First-principles data

crystal  case  method  remark  result
amorphous In-Ga-Zn oxide (In:Ga:Zn = 1:4:1)  O vacancy (charge +1; the missing O was bonded to 3 In and 1 Ga; nearest metals Ga at 1.9 Å, In at 2.3 Å, In at 2.6 Å, In at 2.6 Å and Ga at 3.2 Å)  HSE06 on r2SCAN geometries  not checked against measurements; a learned potential made the glass; this form is never the stable one in HSE06  second-moment width √M2 of the full In, Ga and H ESR hyperfine envelope 102.7 mT; rms EPR linewidth ΔB_rms (whole pattern, In, Ga and H hyperfine structure, top-contributing nucleus left out) 63.0 mT; spin participation ratio (as a fraction of a cell of about 170 atoms) 0.056
bare rutile TiO2(110)  ordered monolayer of the phosphonic acid C8H19O3P (R-PO(OH)2 → RPO3H* + H*, R = octyl, H* on a surface anion), packing density 5.23 molecules/nm², 2 per supercell  BEEF-vdW on rev-vdW-DF2 geometries  this kind of calculation missed its lab check; sensitive to the slab's thickness; such changes were mostly too negative; not every molecule is bonded to the surface; protons moved, so the layer isn't quite the equation's product  ΔΦ (vacuum level shift, no band bending) -1.08 eV
the gas-phase dissociative ionization e⁻ + AsN → As + N⁺ + 2 e⁻  parent molecule: arsenic mononitride  PBE0-D3(BJ)//ωB97X-D3(BJ)  -  reaction threshold energy from thermochemistry at 0 K 19.22 eV
rutile-type TiO2 with 1 Y and 1 Ta substituted on the Ti sublattice per 8-formula-unit cell  most stable configuration found, cell and ions fully relaxed, Cm symmetry, ideal rutile axes (a ≤ b)  PBEsol on r2SCAN+rVV10 geometries  not checked against measurements  ⟨Z*aa⟩ of Ti 5.70 e; average Ti Born charge Z* parallel to b 5.70 e; ⟨Z*cc⟩ of Ti 6.85 e; ⟨Z*aa⟩ of Y 4.32 e; average Y Born charge Z* parallel to b 4.32 e; ⟨Z*cc⟩ of Y 5.20 e
pair of neutral K and Se atoms in vacuum  lowest-energy state found, with respect to the isolated atoms  scalar-relativistic LDA  not checked against measurements  E_int at R = 1.8 Å 3.297 eV; E_int at R = 2 Å 0.066 eV; E_int at R = 2.2 Å -1.572 eV; E_int at R = 2.4 Å -2.326 eV
CCHCHCHC on O/Mo(110) at an O precoverage of 10.7 atoms/nm²  surface cell area 1.12 nm²  rev-vdW-DF2  this method missed its lab check on clean surfaces; the layer rearranges into a higher form than its reference, and a lower one may exist; the layer has a lower arrangement that the search missed  ΔEf [CH4(g)/H2(g) reference] 4.65 eV; weakening of adsorption relative to the clean surface (positive if weaker) 1.01 eV
zinc-blende SiGe  Ir_Si, an ordered alloy, charge +1, atom: Ge with 1 Ir at 2.39 Å and 3 Si at 2.42 Å, 2.4 Å from the defect  PBEsol ΔSCF on r2SCAN geometries  such values missed their lab check; one k-point can split like atoms by about 0.3 eV; less sure, as charge may have moved towards the hole  change in germanium 2p binding energy from its perfect-crystal value 0.19 eV
substitutional N at the O site in a-InGaZnO with In:Ga:Zn = 1:1:4  at an O site with original bond lengths of 1.90 and 1.91 Å (Zn–O) and 2.07 Å (In–O), EF at the CBM, relative to ½N2 and ½O2  HISS  a learned potential made the glass; not checked against measurements, and a related check on crystals missed; a single hole may be bound too weakly; one site in one model; may include the glass's own relaxation  formation energy in charge state 0 4.49 eV